Calculated properties

clean W(110), C atom (bonded to H, 2 C and Mo, and to W of the surface; C-C 1.43 Å, C-Mo 2.26 Å, C-surface W 2.45 Å) of intact adsorbed Mo(C6H6)2, coverage = 0.88/nm2 | PBEsol ΔSCF on r²SCAN+rVV10 geometries (remark: not checked against measurements; partly dissociated, with a bond stretched by over 18%) | core-level C 1s binding-energy shift (relative to C bonded to H, 2 C and Mo in gaseous Mo(C6H6)2, after adding the adsorbate-free surface's work function): -0.20 eV
a-In-Ga-O (cation ratio In:Ga = 1:2), O atom (bonded to 1 In and 3 Ga; 2.56 Å from the defect) at interstitial H (charge -1; as H on metal; nearest metals Ga at 1.7 Å, In at 1.9 Å, Ga at 3.0 Å, Ga at 3.3 Å and In at 3.3 Å) | HSE06 on r²SCAN geometries (remark: such values missed their lab check; a learned potential made the glass; usually not the lowest form at this charge) | NQCC C_Q for ¹⁷O: 1.31 MHz
the second transition state in the aqueous cleavage of the Si-O bond of Si(CH3)3-OH (a cluster model of a low-k organosilicate) by water (helped by H3PO4), 3 further explicit waters, etchant at 1 mol/L, associative path; at this point: Si-O breaks and H transfer | ωB97M-V/SMD//B3LYP-D4 | WBI of the Si–O bond to the leaving group: 0.19 | IAO partial charge of the central Si: 1.52 e | partial charge on the leaving oxygen from intrinsic atomic orbital analysis: -0.75 e
amorphous Ga-Zn oxide (Ga:Zn = 1:2), Zn atom (bonded to 4 O at 1.88 to 2.04 Å), defect-free, quenched sample 5 | LAK on r²SCAN geometries (remark: such values missed their lab check; a learned potential made the glass) | electric quadrupole interaction constant C_Q(⁶⁷Zn): -22.2 MHz
diamond-cubic Ge, Fᵢ–Oᵢ pair, at the measured lattice, charge -1, Cs symmetry, local vibrational mode: the highest of 2, an asymmetric Ge-O-Ge stretch | DFT-r2SCAN (remark: the cell may be too small) | fractional contribution of the defect's oxygen atom to the kinetic energy of the mode: 0.91 | fraction of the mode's kinetic energy on a Ge atom 1.78 Å from the defect's O atom (larger fraction of 2 such atoms): 0.05 | kinetic energy fraction of the mode localized on the smaller contributor of the 2 Ge neighbors at 1.78 Å from the defect O: 0.04 | tilt of the defect O atom's oscillation direction away from ⟨111⟩: 3 °
amorphous In-Ga-Zn oxide (In:Ga:Zn = 2:1:2), O atom (bonded to 2 In, 1 Ga and 1 Zn; 2.34 Å from the defect) at interstitial H (charge +1; as a hydroxyl; nearest metals Zn at 2.3 Å, Ga at 2.5 Å, Zn at 2.5 Å, In at 2.7 Å and Ga at 2.9 Å) | LAK on r²SCAN geometries (remark: such values missed their lab check; a learned potential made the glass) | NQCC C_Q for ¹⁷O: 2.06 MHz
hydroxylated monoclinic ZrO₂(1̄11) with 4.5×10¹⁴ cm⁻² bridging OH groups, reaction O-H* + O-ZrBr3* → (O)2ZrBr2* + HBr (later ligand exchange; following O-H* + ZrBr4 → O-ZrBr3* + HBr; the grafted Zr is bonded to two O and one OH of the surface), 1.33 nm² supercell | ωB97M-V//r²SCAN+rVV10 (remark: not checked against measurements; may be largely strain) | energy of desorption of the gaseous product: 0.60 eV
Al diffusion along the Σ13 (510)[001] symmetric tilt grain boundary in bcc Mo | RPBE (remark: the same calculation in r2SCAN missed its lab check) | energy penalty for substitutional occupancy by Al relative to its most stable state there: 0.00 eV | energy of substitutional Al paired with an Mo-site vacancy, relative to the lowest-energy Al state there: 1.07 eV | excess energy of interstitial or interstitialcy Al over the most favorable Al state there: 0.75 eV
amorphous In-Ga-Zn oxide (In:Ga:Zn = 5:1:6), O atom (bonded to 1 In, 1 Ga and 2 Zn; 2.90 Å from the defect) at interstitial H (charge +1; as a hydroxyl; nearest metals Ga at 2.6 Å, In at 2.7 Å, In at 2.8 Å, In at 2.9 Å and Zn at 3.3 Å) | DFT-r2SCAN (remark: such values missed their lab check; a learned potential made the glass) | NQCC C_Q for ¹⁷O: -2.72 MHz | asymmetry parameter of the nuclear quadrupole interaction: 0.53
β-Ga₂O₃, Zn_Ga–Liᵢ pair, charge +2, spin 1, on the Ga site with 4 O at a mean 1.84 Å, about Cs symmetry, nucleus: Ga with 4 O at 1.82 to 1.89 Å, 1.89 Å from the atom with the most spin, mean of 2 alike | PBEsol on HSE06 geometries (remark: the isotropic part lacks core polarization) | Fermi contact term for ⁶⁹Ga: -33.1 MHz | b(⁶⁹Ga) (axial hf term, A∥ = a + 2b): 0.51 MHz
Si₂N₂O, struck O lattice atom, sinoite, lattice axes ordered c < b < a, site with 2 bonds to Si, 200-atom cell, 0 K, primary knock-on directed roughly 3° off [001], 79° from the nearest bond direction, line passing 0.2 Å from the O atom 4.8 Å ahead, single MD trajectory, recoil energy 17.2 eV | RPBE on r²SCAN geometries (remark: not checked against measurements; may be off, as a trajectory didn't conserve energy well) | highest potential energy of any trajectory frame, referenced to the ideal crystal: 12.76 eV
the reaction Si2H6* → 2 SiH3* on Si-terminated CoSi2(111) precovered with 3.4 acac per nm², 1.49 nm² cell, acac: acetylacetonate | r²SCAN+rVV10//rev-vdW-DF2 (remark: the same calculation in rev-vdW-DF2 missed its lab check on clean surfaces' barriers; the layer has a lower arrangement that the search missed; the barrier may be too high, as the path starts above the reactants' lowest state; the surface itself rearranges; the layer rearranges into a higher form than its reference, and a lower one may exist; the barrier may be too low, as DFT didn't follow the whole path) | forward activation barrier from the adsorbed reactant: 1.83 eV | apparent activation energy relative to the gas-phase reactant: 1.56 eV
gaseous P(NH2)(NHtBu)2, name: aminobis(tert-butylamino)phosphine | binary-encounter-Bethe (BEB) theory on Hartree-Fock orbitals with an ωB97M-V threshold (remark: this method missed its lab check) | maximum total EI cross section: 31.2 Å²
initially bare Ru(0001), then modified (added Cl: 7.9 per nm²), recoil ejection of RuCl from the surface, kick along the outward normal to the group fragment of 1 Ru and 1 Cl as a whole with ligands that it shared with its neighbours, which has 9 Ru-Ru, 2 Ru-Cl and 2 Cl-Ru bonds to the surface and whose Ru lies 2.09 Å below the highest atom, 0.76 nm² cell at 0 K, one trajectory after a recoil of 10.08 eV | r²SCAN molecular dynamics | potential energy change at 129.54 fs: 5.96 eV | potential energy change at 154.46 fs: 6.12 eV | potential energy change at 183.98 fs: 7.13 eV | potential energy change at 218.86 fs: 7.74 eV | potential energy change at 263.52 fs: 7.89 eV
aqueous conversion of [CeF3(OH)(H2O)3]⁻ (capped octahedral, doublet) to [CeF3(OH)(H2O)2]⁻ (trigonal prismatic, doublet), atom balance closed with H2O(liq) | ωB97M-V/SMD//B3LYP-D4 with 12 explicit outer waters and a learned potential's vibrations (remark: not checked against measurements; unsure by about 10 kJ/mol) | ΔG⦵ at 25 °C: 15.0 kJ mol⁻¹
wurtzite Al₀.₇₅Sc₀.₂₅N co-doped with Mg (8.33% of cation sites) and Zr (8.33% of cation sites), σ = 0, Al₂₈Sc₁₂Zr₄Mg₄N₄₈ SQS (one configuration), lowest path found for P reversal of 48 f.u., no constraint on the path | r²SCAN+rVV10 (remark: not checked against measurements) | polarization switching barrier: 47.5 meV per formula unit
gaseous SiFClBr2, name: dibromochlorofluorosilane | binary-encounter-Bethe (BEB) theory on G0W0 levels//ωB97X-D3(BJ) (remark: not checked against measurements) | total ionization cross section at an incident electron energy of 12 eV: 0.158 Å² | total ionization cross section at an incident electron energy of 15 eV: 1.96 Å² | total ionization cross section at an incident electron energy of 20 eV: 5.41 Å² | total ionization cross section at an incident electron energy of 30 eV: 10.1 Å² | total ionization cross section at an incident electron energy of 50 eV: 13.9 Å² | total ionization cross section at an incident electron energy of 70 eV: 14.5 Å²
a-In-Ga-O (cation ratio In:Ga = 2:1), Ga atom (neighbours O at 1.81, 1.82 and 1.89 Å; H at 1.65 Å; nearest metal In at 3.30 Å; 1.65 Å from the defect) at an O vacancy holding two H (charge 0; as two H on metals; the missing O was bonded to 2 In and 1 Ga; nearest metals Ga at 1.9 Å, In at 2.0 Å, In at 2.1 Å, In at 3.4 Å and In at 3.8 Å) | r²SCAN ΔSCF (remark: not checked against measurements; a learned potential made the glass; the structure isn't a minimum in HSE06; includes a lasting rearrangement of the glass) | ΔE_B(Ga 2p) with respect to the pristine-film Ga average: -0.14 eV
amorphous SiO2 with 4.1 Si-CH3 per nm², surface O atom (bonded to Si, and to Hf of the adsorbate; 1.0 Å below the adsorbate-free surface's top heavy atom) beside reacted Hf(OiPr)4 (split into C9H21HfO3 (on O) and C3H7O (on Si)), coverage 0.34 per nm² | HSE06 ΔSCF on r²SCAN+rVV10 geometries (remark: its lab check passed, but had no case like this; one small patch, and a learned potential made the glass; other products may be lower) | O 1s core ionization energy (relative to the vacuum level of the surface with no adsorbate, calibrated using one experimental peak): 535.93 eV | O 1s BE shift from the substrate signal: -1.35 eV
Ni(dmap) adsorbed on Al/Ni-terminated NiAl(110) precovered with 5.3 Al(CH3) per nm², 0.94 nm² cell, dmap: 1-dimethylamino-2-propoxide | RPBE//rev-vdW-DF2 (remark: the same calculation in rev-vdW-DF2 missed its lab check on clean surfaces) | formation energy w.r.t. Ni(s) + CH₄(g) + H₂O(g) + NH₃(g) + H₂(g): 7.56 eV | shift in adsorption energy vs. the clean surface (positive if weaker): 1.90 eV
zinc-blende InP, Ru_In, N↑ − N↓ equivalent to 1 μB at q = 0 and 2 μB at q = -1 | DFT-HSE06 (remark: such barriers missed their lab check, and real ones can be far lower) | classical activation energy for electron capture at charge 0, from the CC diagram: 0.02 eV | activation barrier for capture of an electron at charge 0, Marcus model: 0.02 eV | nonradiative hole capture barrier in the Marcus approximation, charge state -1 before capture: 1.51 eV
CoCl₂* → CoCl* + Cl* on Al/Co-terminated CoAl(110) with 5.5 preadsorbed C₂H₅ per nm², supercell area of 0.91 nm² | r²SCAN+rVV10//rev-vdW-DF2 (remark: this method puts whole depositions too far uphill; the energy of spin polarization is rev-vdW-DF2's; the layer rearranges into a higher form than its reference, and a lower one may exist; the program warned about an electronic state; the search may have missed a lower arrangement of the layer; the slab's lower magnetic state isn't used; may be off by tenths of an eV, from the treatment of spin) | ΔE of reaction with adsorbates at infinite separation: -1.05 eV
aqueous conversion of [LaCl2(OH)(H2O)4] (distorted pentagonal bipyramidal, singlet) to [LaCl2(OH)(H2O)6] (tricapped trigonal prismatic, singlet), atom balance closed with H2O(liq) | PBE0-D3(BJ)/SMD//B3LYP-D4 with no outer waters (remark: not checked against measurements) | ΔG⦵ at 25 °C: 14.8 kJ mol⁻¹
Ni(tmeda)Cl₂* + AlH₂* -> Ni(tmeda)Cl* + AlH₂Cl* on the Al-terminated (101̄1) surface of Ni₂Al₃, tmeda: tetramethylethylenediamine | rev-vdW-DF2 (remark: this method puts whole depositions too far uphill) | ΔE of reaction with adsorbates at infinite separation: -0.49 eV